We ran hybrid DFT (HSE06) on La on Hf's site in monoclinic HfO2 (space group P21/c) (charge +1, spin 1, about C1 symmetry, nucleus: O with 3 Hf at 2.08 to 2.25 Å and 1 O at 2.29 Å, 2.29 Å from the atom with the most spin) (remark: a lower, rearranged state exists) and found that its p-projected spin magnetization within the atom's PAW sphere is 0.362 electrons.
We ran RPBE ΔSCF on r²SCAN+rVV10 geometries on a surface Mo atom (bonded to 10 Mo, and to C and S of the adsorbate; 0.2 Å above the adsorbate-free surface's top heavy atom) beside reacted thiophene (rearranged) on bare Mo(110) (coverage 0.89 per nm²) (remark: its lab check passed, but had no case like this; other products may be lower) and found that its molybdenum 3d5/2 electron binding energy below the Fermi level after calibration against a single experimental peak is 227.77 eV and its Mo 3d5/2 relative binding energy (substrate line set to zero) is -0.12 eV.